First-principles data

## AgCuSc2O4 (P-6m2, no. 187)
r²SCAN results
electron effective mass for density of states calculations: 1.2 m_e
effective density of states in the conduction band at 300 K: 3.3e+19 cm^-3
energy offset of the second conduction band from the first: 1.38 eV
hole effective mass: 3.8 m_e
valence band DOS mass: 9.6 m_e
VB effective density of states at 300 K: 7.5e+20 cm^-3

## MnCo2Al3 (P4/mmm)
r²SCAN results
shear modulus μ: 107 GPa
E-modulus: 252 GPa
transverse contraction ratio: 0.18
density: 5.84 g/cm3
K: 130 GPa
universal anisotropy index (5G_V/G_R + K_V/K_R − 6): 0.76

## UBiSb (P4/nmm)
r2SCAN+rVV10 results
U 6d orbital occupancy per atom: 2.6
U 5f orbital occupancy per atom: 3.0
normalized first moment of the occupied U 5f projected density of states about E_F: -0.69 eV
Bi 6s orbital occupancy per atom: 1.7
normalized first moment of the occupied Bi 6s projected density of states about E_F: -10.97 eV
Bi 6p orbital occupancy per atom: 3.1

## C7H14F3O3STe2 (P-1, no. 2)
r2SCAN+rVV10 results
energy above hull (E_hull): 218 meV/atom
cohesive energy: 4.05 eV per atom
density: 2.53 g/cm3
energy of formation including the spin-orbit interaction: -0.517 eV per atom

## Y2IrAu (Fm-3m, no. 225)
r²SCAN results
minimum yttrium–gold bond distance d_min: 3.03 Å
minimum yttrium–iridium bond distance d_min: 3.03 Å

## TaIr5Ga4 (P4/mmm, no. 123)
r²SCAN results
density of states at the Fermi level: 0.26 per eV per atom

## C9H17NO2 (P-1, no. 2)
r2SCAN+rVV10 results
electron effective mass m_e* at 11° from a: 2.4 m_e
electron effective mass at 8° from the b axis: 3.4 m_e
effective mass of electrons at an angle of 6° to the normal of the ab plane: 13 m_e

## MnSb2O6Se (C2/c, no. 15)
r2SCAN+U results
conduction-band effective mass: 0.72 m_e

## CaMgIn6 (P-6m2, no. 187)
r²SCAN results
remark: metallic, and in good metals electrons carry most of the heat
bulk modulus divided by modulus of rigidity: 6.35
longitudinal sound velocity: 2.87 km s⁻¹
v_t: 1.04 km s⁻¹
Debye velocity: 1.18 km s⁻¹
θ_D: 119 K
glass limit of κ_lat: 0.32 W/(m K)

## K2UTe2Se (C2/m, no. 12)
r2SCAN+rVV10 results
calculated E_g (insulating spin channel): 2.32 eV

## BaCu3Se3 (Pm-3n, no. 223)
r²SCAN results
EFG tensor eigenvalue V_zz for Ba: 0.00 ×10²¹ V/m²
EFG tensor eigenvalue V_zz for Cu: -0.37 ×10²¹ V/m²
EFG asymmetry (Cu): 0.00
magnitude of the Cu quadrupole coupling constant: 1.95 MHz
position of the highest-frequency peak in the copper NQR spectrum: 0.976 MHz
EFG tensor eigenvalue V_zz for Se: 9.11 ×10²¹ V/m²

## Ca2Rh4SnGe3 (P-4m2, no. 115)
r²SCAN results
ρλ along the worst axis: 48.8 ×10⁻¹⁶ Ω m²

## C8H20AlNO (P-1, no. 2)
HSE06 results
calculated band gap E_g: 6.1 eV

## TlAgCaF6 (P4_2nm, no. 102)
r²SCAN results
energy above hull (E_hull): 49 meV/atom
cohesive energy: 3.90 eV per atom
density: 5.23 g/cm3
energy of formation including the spin-orbit interaction: -2.514 eV per atom

## MgV4O10 (Pmm2, no. 25)
r2SCAN+U results
electron effective mass for density of states calculations: 7.3 m_e
effective density of states in the conduction band at 300 K: 5e+20 cm^-3
energy separation to the next conduction band of the same spin: 0.45 eV
hole effective mass: 9.0 m_e
valence band DOS mass: 9.1 m_e
VB effective density of states at 300 K: 6.9e+20 cm^-3

## Mg2NiP (Amm2, no. 38)
r²SCAN results
elastic constant C44: 32.8 GPa
elastic constant C55: 55.0 GPa
elastic constant C66: 46.7 GPa

## Pd9PtSb2 (P4/mmm)
r²SCAN results
formation energy per atom: -0.3 eV per atom

## MgCd3(CO3)4 (R-3)
r²SCAN results
formation energy per atom: -1.7 eV per atom

## lithium hexafluorotantalate (Fm-3m, no. 225)
r2SCAN shifted to the HSE06 gap results
energy at which direct absorption first reaches 10 per micrometre: 9.02 eV
α_direct at λ = 589 nm: 0.00 per μm
ideal solar cell efficiency for a 0.5 μm thick absorber with direct absorption only: 0.0 %

## FeSCl7 (P21/c)
r2SCAN+U+rVV10 results
Fe 3d orbital occupancy per atom: 5.8
centre of gravity of the occupied Fe 3d states with respect to the top of the valence band: -4.95 eV
S 3p orbital occupancy per atom: 3.2
Cl 3p orbital occupancy per atom: 5.3
centre of gravity of the occupied Cl 3p states with respect to the top of the valence band: -1.72 eV

## Sr3In5 (Cmcm, no. 63)
r²SCAN results
reflectivity for light of wavelength 450 nm: 60 %
reflectivity for light of wavelength 550 nm: 60 %
reflectivity for light of wavelength 633 nm: 56 %
reflectivity for light of wavelength 650 nm: 57 %

## NaBa3Nd3Si6O20 (Ama2, no. 40)
r²SCAN results
EFG tensor eigenvalue V_zz for Na: -0.78 ×10²¹ V/m²
EFG asymmetry (Na): 0.75
magnitude of the Na quadrupole coupling constant: 1.96 MHz
position of the highest-frequency peak in the sodium NQR spectrum: 1.07 MHz

## La2CuZn3Ge4 (P-4m2, no. 115)
r²SCAN results
interband ε_2 at 3 eV: 16
interband ε_2 at 5 eV: 7.9

## Sr2Ga7Si (P-4m2, no. 115)
r²SCAN results
ρλ along the worst axis: 99.4 ×10⁻¹⁶ Ω m²